Ga$_4$Pt$_3$IrSr$_2$ (space group #21); GGA-PBEsol; density of states N(E) averaged over approximately E$_F$ ± 0.4 eV: 0.425 states/eV per atom
PbCo$_4$Mn$_2$Sb (space group #123); r²SCAN; density of states N(E) averaged over approximately E$_F$ ± 0.4 eV: 0.386 states/eV per atom; spin polarization near the Fermi level: 25.54 %; maximum spin magnetic moment on a single atom: 3.642 μB; E$_{mix}$ (ref. MnCo$_2$Pb and MnCo$_2$Sb, both Fm$\bar{3}$m): -10.83 meV per atom
ZrPtIn (space group F-43m); HSE; density of states N(E) averaged over approximately E$_F$ ± 0.2 eV: 1.720 states/eV per atom; Fermi velocity averaged over the Fermi surface: 1.803 10⁵ m/s
In3Ga3Se5Te (space group P3m1); r²SCAN+D3(BJ); unit cell dimension a: 3.942 angstrom; unit-cell edge length c: 24.92 angstrom